DFT results

Within G0W0@r2SCAN, SnBi2Sb2 (P-3m1) (start: r²SCAN) is found to have an inelastic lifetime τ of 2 eV electrons in the G0W0 approximation of 10.6 fs, a single-shot GW inelastic MFP of excited electrons at 2 eV of 9.6 nm, an inelastic lifetime τ of 2 eV holes in the G0W0 approximation of 20.1 fs, a hot-hole inelastic mean free path λh at 2 eV from one-shot GW of 13.2 nm and a single-shot GW inelastic MFP of excited electrons at 5 eV of 1.6 nm.
Within r2SCAN, of the electrons alone, at long wavelengths, AlBN2 (P2) is found to have a Δn of 0.194 and a refractive index of 2.064.
Within r2SCAN with the gap of HSE06, with independent particles, Ba2PdO3 (Immm) (gap: HSE06, wavelength: 193, period: 100, width: 30, height: 150) is found to have a film RI at 193 nm of 2.23 and an imaginary part of the film's refractive index at 193 nm of 1.08.
Within r2SCAN, from the Fermi surface, TiTaN2 (P63/mmc, hexagonal) is found to have a mean plasma energy ħω_p of 4.28 eV.
Within DFT-r2SCAN, Ba3GaN3 (P63/m, hexagonal) is found to have an average volume per atom of 22.9 Å3/atom.
Within Eliashberg theory (on r2SCAN's linear response, with PBEsol's spin-orbit correction), TaVNiB2 (Imm2, orthorhombic) (spin-orbit: if heavy) is found to have a r2SCAN-based isotropic Migdal–Eliashberg critical temperature corrected for spin-orbit interaction where applicable of 0.0 K, an anisotropic Migdal–Eliashberg critical temperature Tc (r²SCAN, SOC-corrected where applicable) of 0.0 K, an electron-phonon coupling constant λ of 0.25, an ω_log of 35.6 meV, an electronic heat capacity coefficient calculated with r2SCAN, after any correction for spin-orbit interaction of 7.31 mJ/(mol K²) and a λ⟨ω²⟩ (r2SCAN, with any SOC correction) of 518 meV².
Al3CrO6 (R3, rhombohedral) (temperature: 300, grain: 20) was studied in Boltzmann equation in r2SCAN (remark: without scattering by spins), where its mean κ_lat at T = 300 K obtained by solving the phonon Boltzmann equation with r2SCAN force constants equals 28.43 W/m·K, its lowest principal lattice thermal conductivity at 300 K from the phonon Boltzmann equation with r2SCAN force constants equals 27.92 W/m·K, its max/min LTC anisotropy at 300 K (DFT-r2SCAN + BTE) equals 1.05 and its isotropically averaged lattice contribution to the thermal conductivity for a crystallite size of 20 nm at 300 K (DFT, r2SCAN) equals 8.7 W/m·K.
LiYF4 (I41/a, tetragonal) was studied in evGW0 from r2SCAN, where its evGW0 direct band gap equals 13.07 eV. In experiments on it, the band gap is 10.0 eV (scheelite).
Within DFT-r2SCAN, CoCu5AgBe3 (P4mm, tetragonal) is found to have a theoretical density of 7.95 g/cm³, an energy relative to the most stable decomposition products of 41 meV atom⁻¹, a cohesion energy of 3.91 eV atom⁻¹ and an electronic density of states at the Fermi level N(EF) of 0.26 per eV per atom.
Within HSE06, on the structure from r2SCAN, NaGdTi2O6 (Cmc21, orthorhombic) is found to have a high-frequency dielectric constant of 4.76.
Mg2FeGaAl2O8 (Imm2, orthorhombic) (temperature: 300) was studied in DFT-HSE06 (remark: without scattering by spins), where its κph at 300 K along the most thermally conductive direction, from the BTE at the HSE06 level equals 34.74 W/m·K, its orientation-averaged phonon thermal conductivity at 300 K excluding phonon-isotope scattering (BTE with the HSE06 hybrid functional) equals 33.40 W/m·K, its BTE-calculated a-axis lattice thermal conductivity κL at T = 300 K at the HSE06 level equals 31.97 W/m·K, its κL along b at 300 K (BTE, HSE06) equals 31.98 W/m·K and its lattice thermal cond. κ_latt ∥ c (T = 300 K, HSE06, Boltzmann eq.) equals 34.74 W/m·K.
Within DFT-HSE06, Ca2SnGeTe4 (Cm, monoclinic) is found to have a computed Eg (direct) of 0.82 eV.